Al$_{2}$AsSb (space group Cm) / PET-MAD-S 1.6+D3(BJ) (machine-learned potential) / B$_{0}$: 60 GPa